{"compound": "ScPdAu4", "system": "(010) film, about 9 Å thick (on the ordered crystal's own axes)", "method": "DFT-HSE06", "density of states within about 0.2 eV of the Fermi energy [states/eV per atom]": 0.408}
{"compound": "(100) Bi1 In10 Sn4 surface", "space_group": "#87", "system": "11.2 Å film", "method": "DFT-HSE06", "computed band gap [eV]": 0.00}
{"compound": "(001) Mo1 Pt1 Ti3 surface", "space_group": "#63", "system": "4.4 Å film", "method": "DFT (LDA)", "remark": "doubtful: it includes the strain energy of another functional's geometry", "surface energy γ [J/m2]": 2.50}
{"compound": "Ca2Cu7Al3", "space_group": "P2/m", "system": "Hg substituting for Al (next to 2 Al and 6 Cu), 1 in 6", "method": "DFT-r2SCAN", "density of states within about 0.4 eV of the Fermi energy [states/eV per atom]": 0.415}
{"compound": "β-TaNO", "system": "Li-for-Ta substitution (Li_Ta), 1 in 8", "method": "r2SCAN+D3(BJ)", "computed width of the largest electronic gap close to EF [eV]": 2.011, "computed HOMO-LUMO gap [eV]": 2.011, "measured": "undoped TaNO (P21/c): band gap 2.5 eV (approximate value)"}
{"compound": "(001) C3 Hf2 Mo2 surface", "space_group": "#12", "system": "15.6 Å film", "method": "r2SCAN+rVV10", "E_vac − EF [eV]": 4.05}
{"compound": "ordered Ba₀.₅Sr₀.₅LaCo₂O₅", "space_group": "#139", "method": "DFT-r2SCAN", "remark": "doubtful: the run may have ended in a false, metastable or unconverged electronic or spin state", "ΔEf [eV per atom]": -2.27}
{"compound": "H1 K3 O1 S4 W1", "space_group": "#31", "system": "I-for-S substitution (I_S) (site 2 of 3), 1 in 16", "method": "MS-B86bl", "remark": "doubtful: it includes the strain energy of another functional's geometry", "substitution energy E_sub [eV]": 0.71}
{"compound": "SrLa4Ag5", "space_group": "P4/mmm", "method": "DFT-r2SCAN", "volume [Å^3/atom]": 28.2}
{"compound": "ordered In₀.₃₇₅Ga₀.₆₂₅Se₀.₅S₀.₅", "space_group": "#1", "system": "Sb-for-S substitution (Sb_S) (site 2 of 4), 1 in 8", "method": "HSE06+D3(BJ)", "computed width of the largest electronic gap close to EF [eV]": 0.751, "computed HOMO-LUMO gap [eV]": 0.000}
{"compound": "Au1 Nb1 Pd14", "space_group": "#123", "system": "neutral Nb-on-Pd antisite (Nb_Pd) (site 2 of 5), 32-atom cell", "method": "r2SCAN+SOC", "density of states within about 0.4 eV of the Fermi energy [states/eV per atom]": 0.865}
{"compound": "Mo1 Ru3 V2", "space_group": "#123", "method": "MACE-MPA-0 (machine-learned potential)", "C44 [GPa]": 88.82, "ν_VRH": 0.328, "longitudinal wave velocity of the polycrystalline aggregate [km/s]": 5.941, "shear sound speed (polycrystalline) [km/s]": 3.006, "Debye temperature ΘD from the average sound velocity [K]": 416.6}
{"compound": "Ba2CrNbO6", "space_group": "Fm-3m", "method": "TM", "remark": "not the ground state", "computed width of the largest electronic gap close to EF [eV]": 1.180, "computed HOMO-LUMO gap [eV]": 1.180}
{"compound": "(010) Cl1 Lu1 Mo1 O4 surface", "space_group": "#2", "system": "11.9 Å film", "method": "DFT-PBEsol", "computed band gap [eV]": 2.80}
{"compound": "(100) Pd6 Si1 Zn1 surface", "space_group": "#139", "system": "4.0 Å film", "method": "DFT-PBEsol", "E_vac − EF [eV]": 5.00}
{"compound": "(100) Al2 Hf3 surface", "space_group": "#136", "system": "7.5 Å film", "method": "DFT-HSE06", "density of states within about 0.2 eV of the Fermi energy [states/eV per atom]": 0.757}
{"compound": "ordered MoSe₀.₅Te₁.₅", "system": "neutral Te vacancy (V_Te) (site 1 of 3) in a sheet, 36-atom cell", "method": "DFT-r2SCAN", "density of states within about 0.4 eV of the Fermi energy [states/eV per atom]": 0.298}
{"compound": "Ta2Ni2GeSi", "space_group": "Pmc21", "method": "SevenNet-0 (machine-learned potential)", "arithmetic mean of the Voigt and Reuss shear moduli [GPa]": 46.13, "Young's modulus E in the Hill approximation [GPa]": 128.1, "ν_VRH": 0.389, "longitudinal wave velocity of the polycrystalline aggregate [km/s]": 4.692, "shear sound speed (polycrystalline) [km/s]": 2.002, "Debye temperature ΘD from the average sound velocity [K]": 279.9}
{"compound": "MgFeCr3AlO8", "space_group": "R3m", "method": "DFT-r2SCAN", "remark": "not the ground state", "cell parameter a [Å]": 5.895, "length of lattice vector c [Å]": 14.25}
{"compound": "V", "space_group": "Fd-3m", "system": "(111) surface, 9.9 Å film", "method": "DFT-PBEsol", "surface energy γ [J/m2]": 3.06, "measured": "V (bcc, Im-3m): mean surface energy 2.5 J/m²"}
{"compound": "Mo1 S5 Se3 Ti2 Zr1", "space_group": "#8", "method": "r2SCAN+rVV10", "density of states within about 0.4 eV of the Fermi energy [states/eV per atom]": 0.305, "spin polarization around the Fermi energy [%]": 65.49, "maximum site-projected spin moment [μB]": 1.398, "mixing enthalpy with respect to C2/m Ti₂ZrMoSe₈ and C2/m Ti₂ZrMoS₈ [meV per atom]": 0.071}
{"compound": "(112̄0) C1 S1 Sc2 surface", "space_group": "#194", "system": "6.8 Å film", "method": "rev-vdW-DF2", "remark": "doubtful: it includes the strain energy of another functional's geometry", "surface energy γ [J/m2]": 1.84}
{"compound": "SnGeSeTe", "space_group": "Pm", "method": "DFT-PBEsol", "cell parameter a [Å]": 4.192, "unit-cell edge length b [Å]": 4.192, "length of lattice vector c [Å]": 6.154}
{"compound": "Sr2BiSbV2O10", "space_group": "P1", "method": "DFT-PBEsol", "ΔEf [eV per atom]": -2.36}
{"compound": "Mn1 Sn4", "space_group": "#69", "system": "neutral interstitial Mn (Mnᵢ), 30-atom cell", "method": "DFT-r2SCAN", "density of states within about 0.4 eV of the Fermi energy [states/eV per atom]": 0.447, "spin polarization around the Fermi energy [%]": -3.43, "total spin magnetic moment of the cell [μB]": 3.447, "maximum site-projected spin moment [μB]": 3.470}
{"compound": "L12-ordered CrPt₃", "system": "Fe-for-Pt substitution (Fe_Pt), 1 in 24", "method": "DFT-PBEsol", "cell parameter a [Å]": 3.854, "mean distance between the dopant and its 12 nearest neighbours [Å]": 2.693, "relative change in mean atomic volume [%]": -0.621}
{"compound": "TiNbCo5Al", "space_group": "Pmm2", "system": "neutral Al-on-Nb antisite, 32-atom cell", "method": "DFT-r2SCAN", "remark": "doubtful", "density of states within about 0.4 eV of the Fermi energy [states/eV per atom]": 0.621, "spin polarization around the Fermi energy [%]": -39.87, "total spin magnetic moment of the cell [μB]": 7.853, "maximum site-projected spin moment [μB]": 1.342}
{"compound": "Al1 Mn1", "space_group": "#221", "system": "Sn-for-Mn substitution (Sn_Mn), 1 in 16", "method": "DFT-r2SCAN", "substitution energy E_sub [eV]": 2.44}
{"compound": "(110) Ru5 Sc4 W1 surface", "space_group": "#123", "system": "4.4 Å film", "method": "DFT-r2SCAN", "surface energy γ [J/m2]": 2.08}
{"compound": "Zr2AgS4", "space_group": "Fd-3m", "system": "Se substituting for S, 1 in 32", "method": "DFT-HSE06", "density of states within about 0.4 eV of the Fermi energy [states/eV per atom]": 0.350}
{"compound": "(112̄0) Cl6 Ge1 Rb1 V1 surface", "space_group": "#149", "system": "13.0 Å film", "method": "DFT-PBEsol", "surface energy γ [J/m2]": 0.16}
{"compound": "Zr2MoGe2", "space_group": "P4/mbm", "method": "TM", "volume [Å^3/atom]": 17.6}